Simulation summary

PBEsol (partly with r2SCAN force constants) + T-matrix and Boltzmann transport gives an As-for-B substitution in c-boron phosphide (defect charge +1, spin moment 1 μ_B, phonon-electron scattering not included) (remark: the same calculation in r2SCAN missed its lab check on dopants that give free carriers; leaves out scattering by the defect's spin or reorientation; from a small supercell, whose images affect the defect strongly) a threshold defect concentration (lowering the lattice thermal conductivity at 300 K by 10%) of 1.1e+18 cm⁻³ and a threshold defect concentration (lowering the lattice thermal conductivity at 300 K by 50%) of 2.9e+19 cm⁻³.

PBE0-D3(BJ)//ωB97X-D3(BJ) gives the gas-phase dissociative electron attachment e⁻ + Zr(MeCp)(OMe) → Zr(OMe) + MeCp⁻ (remark: not checked against measurements) a thermochemical threshold energy at 0 K of 3.04 eV.

PBE0-D3(BJ) gives gaseous InH2(iPr) a In-H distance (centre to ligand) of 1.736 Å, a In-C distance (centre to ligand) of 2.181 Å, an intrinsic atomic orbital charge on the central In of 0.65 e and a Bader charge on the central In of 1.12 e.

r2SCAN+rVV10 predicts that the reaction 2 P (top layer) → P2(g) + a dimer vacancy (desorption of a group V dimer) at the two atoms of one dimer (bare P and bare P) on bare Ge(001)-2×1 surface (in-plane supercell area 2.56 nm²) has a zero-point correction to the reaction energy (to the separated products) of -0.09 eV.

r2SCAN+rVV10 gives a Ta interstitial defect in ordered InAs0.25P0.75 (P-43m) (ordered phase of the alloy) (remark: the spin is unsure; a lower state may be missing) a local moment on the Ta atom (charge +2, in its PAW sphere) of 0.51 μB.

ωB97X-D3(BJ) predicts that gaseous S(OMe)2⁻ (doublet, anion of: dimethoxosulfur) has a S-O distance (center to ligand) of 1.859 Å and a O-S-O angle of 160 degrees.

B2GP-PLYP-D3(BJ)//ωB97X-D3(BJ) predicts that gaseous ZrCl2(NEtMe) (name: dichloro(ethylmethylamido)zirconium) (remark: not checked against measurements) has a vertical ionization energy of 6.80 eV, an adiabatic ionization energy (the cation is rearranged) of 6.51 eV, a vertical electron affinity of 0.73 eV, an adiabatic electron affinity of 0.79 eV and an anion vertical detachment energy of 0.83 eV.

rev-vdW-DF2//r2SCAN+rVV10 gives the etch step XeF2(g) → F (on 2 Mo) + XeF (on 2 Mo) (XeF2 breaking its Xe-F bond) on bare Mo(110) surface (1.12 nm² slab cell) (remark: not checked against measurements) a reaction energy (from the separated reactants to the product) of -3.49 eV.